DFT results

F-covered GaAs(110) at a coverage of 11.8 F atoms/nm², starting from the clean surface, reaction 1/2 F2(g) → F(surface), 1.35 nm^2 surface supercell by RPBE//r²SCAN+rVV10 (remark: r2SCAN+rVV10 missed its lab check on metals; a rebuilt layer, which a real surface needn't reach) → mean reaction energy (from zero up to this coverage) -3.04 eV, mean reaction energy (from 8.9 per nm² up to this coverage) -2.97 eV
amorphous Al2O3 with 0.9 oxygen atoms per nm² of its clean surface exchanged for bromine at 2 Br per O, reaction O(surface) + Br2(g) → 2 Br(surface) + 1/2 O2(g), 1.11 nm^2 surface supercell by HSE06//r²SCAN+rVV10 (remark: not checked against measurements; a rebuilt layer, which a real surface needn't reach; one patch of a glass that a learned potential made) → mean reaction energy (from zero up to this coverage) -0.35 eV
hexagonal La2O3(0001), clean at the outset, after O→Cl exchange of 7.5 O per nm² with 2 Cl per O removed, reaction O(surface) + 2 HCl(g) → 2 Cl(surface) + H2O(g), 1.20 nm^2 surface supercell by RPBE//r²SCAN+rVV10 (remark: not checked against measurements; a rebuilt layer, which a real surface needn't reach) → mean reaction energy (from zero up to this coverage) -2.25 eV, mean reaction energy (from 5.8 per nm² up to this coverage) -1.71 eV
initially bare Rh(100), after adsorbing 7.0 Br per nm², reaction HBr(g) → Br(surface) + 1/2 H2(g), 1.15 nm² cell by r²SCAN+rVV10 (remark: this method missed its lab check; its electronic state is in doubt; r2SCAN+rVV10's magnetism here may be an artefact) → mean reaction energy (from zero up to this coverage) -1.89 eV
initially clean Si(111)-(2×2) adatom–rest-atom surface after adsorption of 7.8 Br atoms per nm², reaction Br(g) → Br(surface), 1.53 nm^2 surface supercell by RPBE//r²SCAN+rVV10 (remark: r2SCAN+rVV10 missed its lab check on metals; a rebuilt layer, which a real surface needn't reach) → mean reaction energy (from zero up to this coverage) -2.87 eV
F/Ag(111) with 10.4 F atoms nm⁻² adsorbed on the originally clean surface, reaction 1/2 F2(g) → F(surface), 0.86 nm^2 surface supercell by r²SCAN+rVV10 (remark: this method missed its lab check; a rebuilt layer, which a real surface needn't reach) → mean reaction energy (from zero up to this coverage) -2.62 eV, mean reaction energy (from 7.0 per nm² up to this coverage) -2.35 eV
O-covered InP(110) at a coverage of 2.0 O atoms/nm², starting from the clean surface, reaction O(g) → O(surface), 1.47 nm^2 surface supercell by rev-vdW-DF2//r²SCAN+rVV10 (remark: r2SCAN+rVV10 missed its lab check on metals; a rebuilt layer, which a real surface needn't reach) → mean reaction energy (from zero up to this coverage) -5.87 eV
diamond(111), with one H on each top C atom, after adsorbing 2.3 HF per nm², reaction HF(g) → HF(surface, split or whole), 0.88 nm^2 surface supercell by HSE06//r²SCAN+rVV10 (remark: r2SCAN+rVV10 missed its lab check on metals; a rebuilt layer, which a real surface needn't reach) → mean reaction energy (from zero up to this coverage) 1.34 eV, mean reaction energy (from 1.1 per nm² up to this coverage) -0.27 eV
C54-TiSi2(001), restructured from the clean surface, after adsorbing 0.6 S per nm², reaction H2S(g) → S(surface) + H2(g), 1.57 nm^2 surface supercell by r²SCAN+rVV10 (remark: not checked against measurements; a rebuilt layer, which a real surface needn't reach) → mean reaction energy (from zero up to this coverage) -2.19 eV
fluorinated anatase TiO2(101), with 5.2 terminal F and 5.2 bridging F per nm², after adsorbing 6.9 HF per nm², reaction HF(g) → HF(surface, split or whole), 1.16 nm^2 surface supercell by RPBE//r²SCAN+rVV10 (remark: not checked against measurements; a rebuilt layer, which a real surface needn't reach) → mean reaction energy (from zero up to this coverage) -0.51 eV, mean reaction energy (from 5.2 per nm² up to this coverage) -0.17 eV
α-quartz SiO2(0001) carrying 9.7 F/nm², where 1.4 O/nm² were each replaced by 2 F, reaction O(surface) + F2(g) → 2 F(surface) + 1/2 O2(g), 1.44 nm^2 surface supercell by HSE06//r²SCAN+rVV10 (remark: not checked against measurements) → mean reaction energy (from zero up to this coverage) -3.85 eV
Si0.5Ge0.5(100) p(2×2) buckled-dimer surface with 13.1 Br atoms nm⁻² adsorbed on the initially clean surface, reaction 1/2 Br2(g) → Br(surface), 1.23 nm^2 surface supercell by HSE06//r²SCAN+rVV10 (remark: r2SCAN+rVV10 missed its lab check on metals; a rebuilt layer, which a real surface needn't reach; one random arrangement of the alloy) → mean reaction energy (from 9.8 per nm² up to this coverage) -0.91 eV
F/Ir(100) with 10.2 F atoms nm⁻² adsorbed on the originally clean surface, reaction 1/2 F2(g) → F(surface), 1.18 nm^2 surface supercell by rev-vdW-DF2//r²SCAN+rVV10 (remark: r2SCAN+rVV10 missed its lab check) → mean reaction energy (from zero up to this coverage) -2.56 eV, mean reaction energy (from 6.8 per nm² up to this coverage) -2.30 eV
AlN(10-10), with one F on each top Al and one H on each top N, after replacing 3.2 N per nm² by 3 F each, reaction N(surface) + 3 HF(g) → 3 F(surface) + NH3(g), 0.93 nm² cell by RPBE//r²SCAN+rVV10 (remark: not checked against measurements; a rebuilt layer, which a real surface needn't reach) → mean reaction energy (from 2.2 per nm² up to this coverage) -2.57 eV
initially pristine (10-10) surface of β-Si3N4 in which 2.3 nitrogen atoms per nm² have each been exchanged for 3 Cl, reaction N(surface) + 3 HCl(g) → 3 Cl(surface) + NH3(g), 1.32 nm^2 surface supercell by RPBE//r²SCAN+rVV10 (remark: not checked against measurements; a rebuilt layer, which a real surface needn't reach) → mean reaction energy (from zero up to this coverage) -4.17 eV, mean reaction energy (from 1.5 per nm² up to this coverage) -3.22 eV
Si–Co–Si-terminated CoSi2(111) dosed from the pristine state to 8.2 adsorbed S per nm², reaction S(g) → S(surface), 1.10 nm^2 surface supercell by RPBE//r²SCAN+rVV10 (remark: not checked against measurements; a rebuilt layer, which a real surface needn't reach) → mean reaction energy (from zero up to this coverage) -3.93 eV